When an O atom (bonded to 1 In, 1 Ga and 1 Zn at 1.80 to 2.13 Å) in a-InGaZnO4 (cooling rate 270 K/ps) (defect-free, melt-quenched sample 2) is calculated with LAK on r2SCAN geometries (remark: such values missed their lab check; a learned potential made the glass), the ¹⁷O quadrupole coupling C_Q (eQV_zz/h) is 5.15 MHz.